Simulation summary

rhombohedral Hg2PF (R3m, No. 160) was studied in PBE, where its mass density equals 7.512 g cm⁻³, its nearest-neighbor distance averaged over all atoms equals 2.502 angstrom, its cell parameter a equals 4.294 angstrom, its cell length c equals 18.74 angstrom and its average distance from the P site to its 4 nearest neighbors equals 2.491 angstrom. orthorhombic FeCoPtNi (Pmmm, No. 47) was studied in PET-OMat-S (machine-learned potential), where its Voigt–Reuss–Hill shear modulus equals 96.45 GPa and its E_Hill equals 245.1 GPa.